Relaxed structures from a DFT study of the reaction Si2Cl6 → SiCl3* + SiCl3* (dissociative adsorption; SiCl3 = trichlorosilyl) on bare anatase TiO2(101)

They can include metastable forms, forms that only their symmetry keeps from distorting, and reference structures, such as a clean host or a free molecule. Many lattices were held, and may come from another functional. Learned potentials proposed many of the starting structures, and made any amorphous part.

A slab (6 Cl, 96 O, 2 Si and 48 Ti atoms), relaxed in r2SCAN+rVV10 with the first 36 atoms held:
152
Lattice="11.3252 0 0 0 10.2475 0 0 0 30" pbc="T T F"
O 3.773 1.525 6
O 7.548 1.525 6
O 11.323 1.525 6
O 1.885 6.649 6
O 5.661 6.649 6
O 9.436 6.649 6
O 1.886 3.627 6.66
O 5.661 3.627 6.66
O 9.436 3.627 6.66
O 3.773 8.751 6.66
O 7.548 8.751 6.66
O 11.323 8.751 6.66
Ti 3.774 3.12 6.878
Ti 7.549 3.12 6.878
Ti 11.324 3.12 6.878
Ti 1.886 8.243 6.878
Ti 5.661 8.243 6.878
Ti 9.436 8.243 6.878
Ti 3.773 0.345 7.408
Ti 7.548 0.345 7.408
Ti 11.323 0.345 7.408
O 3.773 5.083 7.402
O 7.548 5.083 7.402
O 11.323 5.083 7.402
Ti 1.885 5.469 7.408
Ti 5.66 5.469 7.408
Ti 9.435 5.469 7.408
O 1.886 10.207 7.402
O 5.661 10.207 7.402
O 9.436 10.207 7.402
O 3.773 2.171 8.378
O 7.549 2.171 8.378
O 11.324 2.171 8.378
O 1.886 7.295 8.378
O 5.661 7.295 8.378
O 9.436 7.295 8.378
O 0 10.17 9.45
O 7.547 10.168 9.449
O 1.884 5.034 9.46
O 5.66 5.04 9.454
O 9.437 5.036 9.459
O 3.775 10.165 9.456
Ti 3.776 1.666 10.321
Ti 7.549 1.673 10.319
Ti 11.319 1.675 10.316
Ti 1.892 6.79 10.306
Ti 5.663 6.794 10.32
Ti 9.436 6.782 10.319
O 1.885 2.074 10.368
O 5.66 2.073 10.37
O 9.436 2.075 10.37
O 0.003 7.188 10.376
O 3.773 7.192 10.375
O 7.549 7.192 10.371
O 1.889 8.687 10.936
O 5.661 8.69 10.939
O 9.438 8.691 10.929
O -0.001 3.564 10.962
O 3.772 3.564 10.954
O 7.548 3.565 10.958
Ti 1.887 3.933 11.012
Ti 9.434 3.948 11.019
Ti 5.659 3.95 11
Ti 3.773 9.076 11.007
Ti 7.552 9.073 10.989
Ti 11.323 9.068 10.986
O 0.002 0.623 11.843
O 3.761 0.619 11.848
O 7.554 0.616 11.839
O 1.901 5.727 11.845
O 5.662 5.737 11.846
O 9.435 5.733 11.846
O 0 8.674 12.936
O 7.55 8.668 12.947
O 1.885 3.519 13.01
O 5.643 3.535 12.967
O 9.441 3.529 12.993
O 3.78 8.671 12.973
Ti 3.775 0.204 13.82
Ti 7.545 0.211 13.803
Ti 11.314 0.222 13.789
Ti 1.9 5.33 13.757
Ti 5.669 5.329 13.81
Ti 9.439 5.306 13.818
O 0.008 5.706 13.839
O 1.882 0.619 13.879
O 5.654 0.6 13.852
O 9.44 0.598 13.875
O 3.777 5.705 13.881
O 7.554 5.708 13.861
O 7.545 2.084 14.438
O 1.894 7.207 14.407
O 5.664 7.206 14.435
O 9.441 7.212 14.399
Ti 0.003 7.587 14.444
O 3.769 2.08 14.499
O 11.321 2.07 14.522
Ti 5.66 2.484 14.501
Ti 3.775 7.607 14.516
Ti 7.557 7.61 14.474
Ti 1.885 2.45 14.581
Ti 9.429 2.478 14.568
O 5.693 4.245 15.345
O 0.031 9.355 15.308
O 7.532 9.372 15.326
O 1.878 4.284 15.369
O 9.465 4.262 15.372
O 3.75 9.382 15.354
O 7.582 7.141 16.415
O 11.313 7.126 16.378
O 5.679 2.01 16.45
O 9.346 2.028 16.496
O 3.767 7.16 16.454
O 1.9 2.094 16.598
Ti 1.907 3.926 17.233
O 3.796 4.297 17.317
Ti 11.259 8.997 17.275
O 5.661 9.383 17.335
O 9.413 9.376 17.304
Ti 9.451 3.829 17.42
Ti 5.679 3.871 17.372
O 0.027 4.214 17.433
O 7.566 4.239 17.403
Ti 3.814 8.981 17.405
Ti 7.538 8.978 17.377
O 1.891 9.428 17.442
O 11.304 0.641 17.904
Ti 7.578 6.203 17.919
Ti 11.323 6.223 17.915
Ti 5.66 1.094 17.973
Ti 3.794 6.207 17.986
Ti 1.865 0.938 18.124
Ti 9.411 1.065 18.061
O 1.885 5.732 18.093
O 5.695 5.719 18.099
O 9.455 5.698 18.146
O 7.524 0.548 18.208
O 3.795 0.558 18.238
O 11.285 7.843 18.71
O 5.632 2.714 18.804
O 3.83 7.84 18.813
O 7.546 7.812 18.782
O 9.459 2.702 18.853
O 2.162 2.869 18.985
Si 2.517 3.46 20.444
Cl 9.929 10.146 20.39
Cl 3.804 5.091 20.452
Si 0.774 0.139 20.702
Cl 1.501 8.516 21.215
Cl 0.819 4.18 21.269
Cl 3.538 2.115 21.543
Cl 0.582 1.028 22.57

A slab (6 Cl, 96 O, 2 Si and 48 Ti atoms), relaxed in r2SCAN+rVV10 with the first 36 atoms held:
152
Lattice="11.3252 0 0 0 10.2475 0 0 0 30" pbc="T T F"
O 3.773 1.525 6
O 7.548 1.525 6
O 11.323 1.525 6
O 1.885 6.649 6
O 5.661 6.649 6
O 9.436 6.649 6
O 1.886 3.627 6.66
O 5.661 3.627 6.66
O 9.436 3.627 6.66
O 3.773 8.751 6.66
O 7.548 8.751 6.66
O 11.323 8.751 6.66
Ti 3.774 3.12 6.878
Ti 7.549 3.12 6.878
Ti 11.324 3.12 6.878
Ti 1.886 8.243 6.878
Ti 5.661 8.243 6.878
Ti 9.436 8.243 6.878
Ti 3.773 0.345 7.408
Ti 7.548 0.345 7.408
Ti 11.323 0.345 7.408
O 3.773 5.083 7.402
O 7.548 5.083 7.402
O 11.323 5.083 7.402
Ti 1.885 5.469 7.408
Ti 5.66 5.469 7.408
Ti 9.435 5.469 7.408
O 1.886 10.207 7.402
O 5.661 10.207 7.402
O 9.436 10.207 7.402
O 3.773 2.171 8.378
O 7.549 2.171 8.378
O 11.324 2.171 8.378
O 1.886 7.295 8.378
O 5.661 7.295 8.378
O 9.436 7.295 8.378
O 1.885 5.043 9.456
O 5.66 5.043 9.453
O 9.437 5.042 9.452
O 0 10.164 9.455
O 3.777 10.16 9.461
O 7.549 10.162 9.459
Ti 3.776 1.653 10.315
Ti 7.546 1.66 10.319
Ti 11.318 1.67 10.321
Ti 1.89 6.807 10.307
Ti 5.665 6.795 10.321
Ti 9.436 6.795 10.322
O 1.885 2.073 10.369
O 5.659 2.068 10.373
O 9.435 2.069 10.371
O 0.001 7.195 10.372
O 3.774 7.195 10.374
O 7.55 7.196 10.374
O 3.771 3.565 10.944
O 7.548 3.566 10.937
O 11.323 3.565 10.944
O 1.888 8.688 10.946
Ti 1.889 3.939 10.985
Ti 5.659 3.946 10.994
Ti 9.43 3.949 10.992
O 5.663 8.689 10.954
O 9.439 8.689 10.951
Ti 3.778 9.067 11.031
Ti 7.55 9.072 11.019
Ti 11.323 9.075 10.999
O 3.76 0.613 11.846
O 7.546 0.614 11.847
O 11.321 0.613 11.846
O 1.893 5.744 11.847
O 5.662 5.74 11.846
O 9.436 5.737 11.844
O 1.879 3.548 12.97
O 5.662 3.542 12.954
O 9.434 3.537 12.959
O 0.013 8.657 12.967
O 3.779 8.655 12.989
O 7.554 8.66 12.982
Ti 3.779 0.17 13.804
Ti 7.538 0.186 13.814
Ti 11.302 0.2 13.81
O 5.654 0.584 13.849
Ti 5.668 5.332 13.802
Ti 9.437 5.326 13.809
Ti 1.897 5.376 13.755
O 1.877 0.594 13.869
O 9.429 0.589 13.857
O 0.008 5.713 13.867
O 3.776 5.724 13.876
O 7.549 5.705 13.885
O 3.767 2.083 14.426
O 7.54 2.082 14.433
O 11.32 2.078 14.45
O 5.673 7.204 14.448
O 9.439 7.206 14.423
Ti 1.889 2.451 14.457
Ti 5.651 2.473 14.48
Ti 9.421 2.483 14.488
O 1.889 7.206 14.475
Ti 11.316 7.605 14.503
Ti 3.79 7.589 14.604
Ti 7.551 7.597 14.553
O 5.631 4.23 15.338
O 9.446 4.243 15.345
O 11.284 9.363 15.345
O 1.912 4.272 15.361
O 3.766 9.395 15.359
O 7.523 9.379 15.362
O 5.646 1.995 16.425
O 9.414 2.004 16.432
O 1.898 2.051 16.452
O 7.602 7.141 16.471
O 11.279 7.122 16.456
O 3.856 7.171 16.494
Ti 1.892 3.96 17.214
Ti 5.678 3.859 17.341
O 1.847 9.418 17.273
Ti 9.438 3.842 17.386
O 0.008 4.236 17.366
O 7.562 4.218 17.38
Ti 3.771 8.946 17.379
Ti 7.52 8.954 17.4
Ti 11.261 8.96 17.383
O 9.419 9.36 17.394
O 3.747 4.215 17.494
O 5.636 9.349 17.454
Ti 1.872 0.963 17.844
Ti 9.407 1.072 17.939
O 5.674 5.741 17.902
Ti 5.645 1.087 17.954
Ti 7.551 6.176 18.04
Ti 11.3 6.195 17.982
O 7.534 0.58 18.142
O 11.308 0.558 18.119
O 1.875 5.689 18.11
Ti 3.78 6.182 18.147
O 3.725 0.601 18.153
O 9.45 5.666 18.184
O 5.665 2.693 18.782
O 9.465 2.675 18.801
O 0.008 7.816 18.814
O 7.571 7.83 18.813
O 3.509 7.891 18.801
O 1.735 2.656 18.91
Si 1.485 2.835 20.503
Cl 6.986 5.368 20.523
Si 4.992 6.282 20.651
Cl 0.662 4.664 20.866
Cl 5.473 8.257 21.085
Cl 0.233 1.403 21.195
Cl 3.249 2.602 21.437
Cl 4.329 5.596 22.484

A slab (6 Cl, 96 O, 2 Si and 48 Ti atoms), relaxed in r2SCAN+rVV10 with the first 36 atoms held:
152
Lattice="11.3252 0 0 0 10.2475 0 0 0 30" pbc="T T F"
O 3.773 1.525 6
O 7.548 1.525 6
O 11.323 1.525 6
O 1.885 6.649 6
O 5.661 6.649 6
O 9.436 6.649 6
O 1.886 3.627 6.66
O 5.661 3.627 6.66
O 9.436 3.627 6.66
O 3.773 8.751 6.66
O 7.548 8.751 6.66
O 11.323 8.751 6.66
Ti 3.774 3.12 6.878
Ti 7.549 3.12 6.878
Ti 11.324 3.12 6.878
Ti 1.886 8.243 6.878
Ti 5.661 8.243 6.878
Ti 9.436 8.243 6.878
Ti 3.773 0.345 7.408
Ti 7.548 0.345 7.408
Ti 11.323 0.345 7.408
O 3.773 5.083 7.402
O 7.548 5.083 7.402
O 11.323 5.083 7.402
Ti 1.885 5.469 7.408
Ti 5.66 5.469 7.408
Ti 9.435 5.469 7.408
O 1.886 10.207 7.402
O 5.661 10.207 7.402
O 9.436 10.207 7.402
O 3.773 2.171 8.378
O 7.549 2.171 8.378
O 11.324 2.171 8.378
O 1.886 7.295 8.378
O 5.661 7.295 8.378
O 9.436 7.295 8.378
O 1.884 5.04 9.458
O 5.659 5.043 9.451
O 9.437 5.041 9.451
O 0 10.165 9.451
O 3.777 10.161 9.459
O 7.549 10.163 9.455
Ti 3.773 1.654 10.313
Ti 7.546 1.662 10.317
Ti 11.319 1.673 10.319
Ti 1.891 6.802 10.31
Ti 5.665 6.795 10.318
Ti 9.437 6.794 10.321
O 1.884 2.074 10.37
O 5.658 2.068 10.372
O 9.435 2.071 10.37
O 0.002 7.193 10.371
O 3.774 7.193 10.374
O 7.55 7.195 10.372
O 3.77 3.565 10.946
O 7.547 3.566 10.939
O 11.323 3.565 10.948
O 1.888 8.688 10.941
O 5.663 8.689 10.949
O 9.44 8.689 10.945
Ti 1.889 3.941 10.994
Ti 5.657 3.946 10.991
Ti 9.43 3.951 10.992
Ti 0 9.074 10.991
Ti 3.777 9.065 11.029
Ti 7.55 9.071 11.012
O 3.755 0.614 11.845
O 7.547 0.613 11.842
O 11.321 0.614 11.843
O 1.896 5.741 11.85
O 5.663 5.739 11.843
O 9.437 5.738 11.842
O 1.878 3.544 12.986
O 5.654 3.541 12.95
O 9.434 3.54 12.96
O 0.015 8.659 12.956
O 3.779 8.656 12.983
O 7.556 8.66 12.973
Ti 3.773 0.173 13.798
Ti 7.538 0.189 13.807
Ti 11.302 0.205 13.802
O 5.651 0.586 13.842
Ti 5.67 5.333 13.797
Ti 9.439 5.326 13.811
Ti 1.899 5.363 13.766
O 1.875 0.597 13.875
O 9.428 0.591 13.855
O 0.01 5.712 13.86
O 3.777 5.719 13.877
O 7.552 5.705 13.878
O 3.762 2.081 14.441
O 7.54 2.084 14.42
O 5.674 7.204 14.442
O 9.442 7.207 14.421
O 11.316 2.076 14.456
Ti 1.886 2.453 14.489
Ti 5.65 2.471 14.471
Ti 9.42 2.485 14.487
O 1.892 7.205 14.467
Ti 7.553 7.599 14.54
Ti 11.322 7.604 14.485
Ti 3.789 7.586 14.598
O 5.643 4.233 15.332
O 9.456 4.248 15.347
O 11.284 9.359 15.333
O 1.91 4.275 15.378
O 3.761 9.392 15.35
O 7.522 9.377 15.352
O 5.658 1.998 16.409
O 9.394 2.016 16.429
O 11.297 7.12 16.44
O 1.872 2.054 16.485
O 7.602 7.136 16.464
O 3.853 7.167 16.489
Ti 1.908 3.949 17.245
Ti 5.687 3.87 17.328
O 1.842 9.423 17.268
Ti 9.447 3.842 17.396
O 0.017 4.228 17.392
O 7.57 4.229 17.382
Ti 7.52 8.948 17.391
Ti 3.777 8.954 17.362
Ti 11.253 8.967 17.358
O 5.643 9.339 17.436
O 9.415 9.36 17.37
O 3.758 4.246 17.467
Ti 1.862 0.939 17.881
Ti 5.649 1.087 17.934
Ti 9.392 1.071 17.928
O 5.679 5.746 17.918
Ti 7.553 6.18 18.031
Ti 11.304 6.204 17.966
O 3.745 0.598 18.119
O 7.53 0.57 18.141
O 11.287 0.575 18.09
O 1.866 5.671 18.189
O 9.46 5.669 18.191
Ti 3.773 6.194 18.151
O 5.683 2.697 18.758
O 9.458 2.667 18.804
O 0.001 7.827 18.794
O 7.583 7.829 18.808
O 3.486 7.912 18.786
O 1.899 2.691 18.92
Si 2.004 2.463 20.515
Cl 6.91 5.411 20.592
Si 4.955 6.384 20.634
Cl 1.588 0.449 20.697
Cl 5.476 8.363 21.013
Cl 3.849 2.719 21.243
Cl 0.655 3.596 21.484
Cl 4.172 5.814 22.464

A slab (6 Cl, 96 O, 2 Si and 48 Ti atoms), relaxed in r2SCAN+rVV10 with the first 36 atoms held:
152
Lattice="11.3252 0 0 0 10.2475 0 0 0 30" pbc="T T F"
O 3.773 1.525 6
O 7.548 1.525 6
O 11.323 1.525 6
O 1.886 6.649 6
O 5.661 6.649 6
O 9.436 6.649 6
O 1.886 3.627 6.66
O 5.661 3.627 6.66
O 9.436 3.627 6.66
O 3.773 8.751 6.66
O 7.548 8.751 6.66
O 11.323 8.751 6.66
Ti 3.774 3.12 6.878
Ti 7.549 3.12 6.878
Ti 11.324 3.12 6.878
Ti 1.886 8.243 6.878
Ti 5.661 8.243 6.878
Ti 9.436 8.243 6.878
Ti 3.773 0.345 7.408
Ti 7.548 0.345 7.408
Ti 11.323 0.345 7.408
O 3.773 5.083 7.402
O 7.548 5.083 7.402
O 11.324 5.083 7.402
Ti 1.885 5.469 7.408
Ti 5.66 5.469 7.408
Ti 9.435 5.469 7.408
O 1.886 10.207 7.402
O 5.661 10.207 7.402
O 9.436 10.207 7.402
O 3.774 2.171 8.378
O 7.549 2.171 8.378
O 11.324 2.171 8.378
O 1.886 7.295 8.378
O 5.661 7.295 8.378
O 9.436 7.295 8.378
O 0 10.17 9.449
O 7.547 10.168 9.448
O 1.884 5.034 9.459
O 5.659 5.04 9.454
O 9.437 5.035 9.458
O 3.775 10.165 9.456
Ti 3.775 1.667 10.32
Ti 7.549 1.674 10.319
Ti 11.319 1.676 10.315
Ti 1.893 6.79 10.305
Ti 5.662 6.795 10.32
Ti 9.436 6.784 10.319
O 1.885 2.076 10.366
O 5.66 2.075 10.368
O 9.436 2.076 10.368
O 0.003 7.189 10.373
O 3.773 7.193 10.374
O 7.549 7.193 10.369
O 1.889 8.687 10.936
O 5.661 8.69 10.939
O 9.438 8.69 10.929
O 3.771 3.564 10.955
O 7.548 3.565 10.959
O 11.324 3.564 10.962
Ti 1.887 3.933 11.012
Ti 9.434 3.949 11.018
Ti 5.659 3.951 10.999
Ti 3.773 9.077 11.006
Ti 7.551 9.074 10.987
Ti 11.324 9.068 10.984
O 0.002 0.624 11.842
O 3.761 0.619 11.846
O 7.553 0.617 11.837
O 1.901 5.729 11.844
O 5.662 5.738 11.845
O 9.434 5.734 11.844
O 0 8.675 12.934
O 7.549 8.669 12.946
O 1.884 3.521 13.008
O 5.643 3.537 12.966
O 9.441 3.531 12.992
O 3.78 8.672 12.972
Ti 3.774 0.205 13.819
Ti 7.544 0.214 13.802
Ti 11.313 0.225 13.787
O 5.653 0.603 13.849
Ti 1.9 5.332 13.756
Ti 5.67 5.331 13.809
Ti 9.439 5.308 13.816
O 0.008 5.709 13.835
O 1.882 0.621 13.876
O 9.439 0.601 13.872
O 3.777 5.708 13.878
O 7.553 5.711 13.858
O 7.545 2.085 14.437
O 1.894 7.209 14.407
O 5.663 7.207 14.436
O 9.441 7.214 14.398
Ti 0.003 7.589 14.442
O 3.769 2.081 14.498
O 11.321 2.071 14.522
Ti 5.659 2.486 14.5
Ti 3.774 7.607 14.516
Ti 7.557 7.612 14.473
Ti 1.884 2.451 14.581
Ti 9.428 2.481 14.567
O 5.692 4.247 15.343
O 0.03 9.358 15.305
O 7.532 9.374 15.324
O 1.877 4.287 15.368
O 9.464 4.265 15.37
O 3.75 9.384 15.352
O 5.678 2.013 16.449
O 7.582 7.144 16.414
O 11.312 7.128 16.377
O 9.346 2.032 16.496
O 3.767 7.162 16.454
O 1.899 2.097 16.596
Ti 1.907 3.93 17.232
O 3.796 4.301 17.315
Ti 11.258 9.001 17.273
O 5.66 9.387 17.334
O 9.412 9.382 17.302
Ti 9.45 3.831 17.419
Ti 5.679 3.875 17.372
O 0.026 4.218 17.431
O 7.565 4.244 17.401
Ti 3.814 8.984 17.404
Ti 7.537 8.981 17.376
O 1.89 9.432 17.439
O 11.303 0.645 17.903
Ti 7.577 6.206 17.919
Ti 11.321 6.225 17.913
Ti 5.66 1.098 17.972
Ti 3.793 6.21 17.986
Ti 1.866 0.94 18.123
Ti 9.411 1.067 18.062
O 1.884 5.735 18.092
O 5.695 5.723 18.1
O 9.454 5.701 18.147
O 3.795 0.562 18.237
O 7.523 0.552 18.209
O 11.283 7.847 18.707
O 5.633 2.719 18.803
O 3.83 7.844 18.812
O 7.546 7.817 18.781
O 9.456 2.706 18.853
O 2.161 2.871 18.984
Si 2.519 3.461 20.443
Cl 9.933 10.15 20.393
Cl 3.801 5.095 20.451
Si 0.782 0.13 20.699
Cl 1.501 8.502 21.206
Cl 0.82 4.175 21.271
Cl 3.545 2.116 21.537
Cl 0.604 1.017 22.569
